First-principles data

Compound, Space group, Case, Method, Result
Na2ZnHfO4, C2/m, +1.2% shear strain between [010] and [100], DFT (PBEsol), strain energy 0.239 meV atom⁻¹; shear component of the stress tensor 0.535 GPa
Ge2TiSnO6, R3m, -, MACE-MPA-0 (machine-learned potential), lowest ω_opt(Γ) (< 0 if imaginary) -27.23 cm-1